Calculated properties

MoTaS₄, phosphorus substitutional on sulfur (next to 1 Mo and 2 Ta) in a sheet, with 6.25% phosphorus by DFT-PBE => thickness between the outermost atoms 3.147 Å, avg. dopant–NN distance (3 neighbors) 2.440 Å, change in the in-plane area per atom 0.031 %
GaTlSSe, cadmium substitutional on thallium in a sheet, with 25% cadmium by DFT-PBE => thickness between the outermost atoms 5.253 Å, avg. dopant–NN distance (4 neighbors) 2.637 Å, change in the in-plane area per atom -4.268 %
BiSnSbTe₄, neutral bismuth on the antimony site in a sheet, supercell of 28 atoms by DFT-PBEsol => thickness between the outermost atoms 11.13 Å, average outward relaxation of the first-neighbor shell around the defect 0.059 Å, max. displacement of host atoms 0.093 Å
AuH₄CoO₄ (space group P-1), sheet, 2L by rVV10 => thickness between the outermost atoms 8.702 Å
Pb₃SiC₂, neutral silicon on the lead site (next to 1 Si) in a sheet, supercell of 24 atoms by DFT-PBEsol => thickness between the outermost atoms 8.928 Å, average outward relaxation of the first-neighbor shell around the defect -0.012 Å, max. displacement of host atoms 0.437 Å
vanadium tetrafluoride (VF₄), oxygen substitutional on fluorine (1-fold site) in a sheet, with 6.25% oxygen by DFT (LDA) (remark: doubtful) => thickness between the outermost atoms 3.090 Å, mean distance between the dopant and the closest atom 1.583 Å
LiOH, neutral Li vacancy in a sheet, 24-atom cell by DFT-PBE => thickness between the outermost atoms 4.209 Å, average outward relaxation of the first-neighbor shell around the defect -0.047 Å, max. displacement of host atoms 1.332 Å
barium hydride chloride (BaHCl), (100) film, t ≈ 9 Å, outermost Ba atoms replaced with Ca by DFT-PBEsol => thickness between the outermost atoms 6.292 Å, substituent–host NN distance in the slab 2.188 Å
ordered GeS₀.₅Se₀.₅, antimony substitutional on sulfur (site 1 of 2) in a sheet, with 12.5% antimony by DFT-PBE => thickness between the outermost atoms 3.165 Å, avg. dopant–NN distance (3 neighbors) 2.844 Å, change in the in-plane area per atom -0.767 %
tungsten disulfide (WS₂), vanadium substitutional on tungsten in a sheet, with 8.33% vanadium by DFT-PBEsol => thickness between the outermost atoms 3.129 Å, avg. dopant–NN distance (6 neighbors) 2.345 Å, change in the in-plane area per atom 0.154 %
ordered Mo₀.₅W₀.₅Se₂, chromium substitutional on tungsten in a sheet, with 25% chromium by DFT-PBEsol (remark: doubtful) => thickness between the outermost atoms 3.355 Å, avg. dopant–NN distance (6 neighbors) 2.428 Å, change in the in-plane area per atom -0.772 %
ordered GaTe₀.₅Se₀.₅, cadmium substitutional on gallium (next to 1 Ga and 3 Te) in a sheet, with 12.5% cadmium by DFT-r2SCAN => thickness between the outermost atoms 5.174 Å, avg. dopant–NN distance (4 neighbors) 2.743 Å, change in the in-plane area per atom -2.277 %
Bi₂MnTe₄, neutral tellurium on the bismuth site in a sheet, supercell of 28 atoms by DFT-PBEsol => thickness between the outermost atoms 11.20 Å, average outward relaxation of the first-neighbor shell around the defect 0.148 Å, max. displacement of host atoms 1.094 Å
TiSSe, bromine substitutional on selenium in a sheet, with 14.3% bromine by DFT-PBEsol => thickness between the outermost atoms 3.006 Å, avg. dopant–NN distance (3 neighbors) 2.676 Å, change in the in-plane area per atom 0.945 %
tantalum disulfide (TaS₂), niobium substitutional on tantalum in a sheet, with 14.3% niobium by DFT-PBEsol => thickness between the outermost atoms 3.152 Å, avg. dopant–NN distance (6 neighbors) 2.489 Å, change in the in-plane area per atom 0.226 %
WSSe, neutral tungsten-site vacancy in a sheet, supercell of 36 atoms by DFT-r2SCAN => thickness between the outermost atoms 3.264 Å, average outward relaxation of the first-neighbor shell around the defect 0.053 Å, max. displacement of host atoms 0.127 Å
MoW₂S₃Se₃, phosphorus substitutional on selenium (site 3 of 3) in a sheet, with 11.1% phosphorus by DFT-PBEsol => thickness between the outermost atoms 3.474 Å, avg. dopant–NN distance (3 neighbors) 2.408 Å, change in the in-plane area per atom -0.052 %
AuHO₂ (space group Pmn2₁), sheet, 5L by rVV10 => thickness between the outermost atoms 14.67 Å, average layer spacing d_avg 3.363 Å
bismuth(III) selenide (Bi₂Se₃), antimony substitutional on selenium (3-fold site) in a sheet, with 8.33% antimony by DFT-PBEsol => thickness between the outermost atoms 7.299 Å, avg. dopant–NN distance (3 neighbors) 2.994 Å, change in the in-plane area per atom 0.160 %
MoSnS₄, tantalum substitutional on molybdenum in a sheet, with 25% tantalum by DFT-PBEsol => thickness between the outermost atoms 3.174 Å, avg. dopant–NN distance (6 neighbors) 2.467 Å, change in the in-plane area per atom 1.261 %
B₆C₃SeS₂, neutral sulfur on the boron site (3-fold site) in a sheet, supercell of 36 atoms by DFT-PBEsol => thickness between the outermost atoms 3.404 Å, average outward relaxation of the first-neighbor shell around the defect 0.105 Å, max. displacement of host atoms 0.109 Å
ordered GeAs₀.₅P₀.₅, silicon substitutional on arsenic (site 3 of 3) in a sheet, with 16.7% silicon by DFT-PBE => thickness between the outermost atoms 5.013 Å, avg. dopant–NN distance (3 neighbors) 2.398 Å, change in the in-plane area per atom 0.818 %
ReLi₂Cl₆, neutral rhenium on the lithium site in a sheet, supercell of 36 atoms by DFT-PBE => thickness between the outermost atoms 2.791 Å, average outward relaxation of the first-neighbor shell around the defect -0.134 Å, max. displacement of host atoms 0.214 Å
Mo₃SSe₃Te₂, neutral molybdenum-site vacancy (next to 2 S, 2 Se and 2 Te) in a sheet, supercell of 27 atoms by DFT-PBEsol => thickness between the outermost atoms 3.772 Å, average outward relaxation of the first-neighbor shell around the defect -0.136 Å, max. displacement of host atoms 0.519 Å